DFT results

Within r2SCAN+D3(BJ), Hf6In2S (111) (No. 225) (15.8 Å slab) is found to have a WF of 4.02 eV.

CoPt2 (10-10) (No. 189) (18.9 Å slab) was studied in LDA, where its WF equals 5.49 eV.

Ba2ScO4 (100) (No. 139) (4.1 Å slab) was studied in HSE03, where its WF equals 4.67 eV.

A (001)-oriented film of VFe2Pt2 (thickness ≈ 8 Å, indexed as {110} in the underlying tetragonal cell, Ni substituted for the outermost Pt) was studied in vdW-DF-C09 (remark: doubtful), where its WF equals 4.23 eV.

Ta3Pt4 (110) (No. 139) (9.5 Å slab) was studied in optPBE-vdW, where its WF equals 4.94 eV.

Within HSE06, the (110) surface of WIrCo2 (Cmcm) (9.1 Å film) (remark: doubtful) is found to have a WF of 4.71 eV.

The (100) surface of V3Mo8 (C2/m) (14.1 Å film) was studied in HSE06, where its WF equals 4.33 eV.

Within r2SCAN, the (10-10) surface of Ca2MgIn6 (P-3m1) (11.1 Å film) is found to have a WF of 3.53 eV.

The (10-10) surface of Ti5V7 (P-3m1) (4.3 Å film) was studied in PBEsol, where its WF equals 4.03 eV.

Within r2SCAN, Au5Zn2Al2 (010) (No. 12) (4.4 Å slab) is found to have a WF of 4.63 eV.

CaMg2Ir (110) (No. 63) (11.7 Å slab) was studied in HSE06, where its WF equals 3.48 eV.

Ba4SbBiO (100) (No. 107) (13.0 Å slab) was studied in PBEsol, where its WF equals 2.62 eV.

The (100) surface of BaZn2AlGe (I4mm) (6.7 Å film) was studied in HISS+SOC, where its WF equals 3.48 eV.

Within HSE12s, PdNi2InSb (11-20) (No. 156) (8.4 Å slab) is found to have a WF of 4.70 eV.

The (010) surface of Ca2RuSi2 (C2/m) (8.5 Å film) was studied in PBEsol, where its WF equals 3.46 eV.

Within r2SCAN, MgZr3Ti2 (110) (No. 123) (8.5 Å slab) is found to have a WF of 3.75 eV.

Within r2SCAN, the (101) surface of Sc5Ru4In (P4/mmm) (12.6 Å film) is found to have a WF of 3.65 eV.

The (100) surface of Zr2ZnIn (I4/mmm) (10.8 Å film) was studied in HSE06, where its WF equals 3.91 eV.

IrCo2Ga (110) (No. 216) (8.2 Å slab) was studied in r2SCAN+rVV10, where its WF equals 5.04 eV.

Within HSE06, a (10-10)-oriented film of MgZrAl (~14 Å thick, indexed on the ordered crystal's axes) is found to have a WF of 3.96 eV.

TiTaWAl (110) (No. 99) (11.5 Å slab) was studied in MS-PBEl, where its WF equals 4.71 eV.

Within r2SCAN+rVV10, the (100) surface of Ni3Si (I4/mmm) (3.5 Å film) is found to have a WF of 4.77 eV.

A (10-10)-oriented film of BaCu2Al (thickness t ≈ 7 Å (ordered-cell indices), Co substitution at the outermost Cu sites) was studied in r2SCAN, where its WF equals 2.88 eV.

Within BEEF-vdW, the (110) surface of Co3CuAl4 (P4/mmm) (4.0 Å film) is found to have a WF of 4.91 eV.